First-principles data

formula, case, theory, remark, "band shift due to the defect at cation plane 1, relative to EF [eV]", "band shift due to the defect at cation plane 2, relative to EF [eV]", "band shift due to the defect at cation plane 3, relative to EF [eV]", "band shift due to the defect at cation plane 4, relative to EF [eV]", "band shift due to the defect at cation plane 5, relative to EF [eV]", "band shift due to the defect at cation plane 6, relative to EF [eV]"
short-circuited ZrB2(0001)/Hf0.5Zr0.5O2(001)/ZrB2(0001) capacitor with a polar Pca2_1 film and Zr-terminated electrodes, "8 cation planes thick, ordered alloy, AlB2-type ZrB2 strained to fit the film, abrupt single-domain model, polarization counted from cubic fluorite, polarized from bottom to top, with one O moved from the film's outermost layer into the electrode at the top interface, one per 79 Å², neutral cell, planes counted from the interface that the polarization points away from", r2SCAN+rVV10, not checked against measurements; the moved atom left the layer that it was put in; the film became distorted at an interface, 0.02, 0.04, 0.05, 0.06, 0.07, 0.06
Al(111)/wz-Al0.67Sc0.33N(0001)/Al(111) heterostructure under short-circuit conditions, "8 cation planes thick, ordered alloy with zigzag chains of the rarer cation, fcc Al strained to fit the film, abrupt single-domain model, polarized from bottom to top, with one N vacancy in the layer of cation plane 3 from the bottom, one per 55 Å², neutral cell, planes counted from the interface that the polarization points away from", r2SCAN+rVV10, not checked against measurements; an electrode reconstructed, -0.18, -0.27, -0.67, -0.41, -0.33, -0.23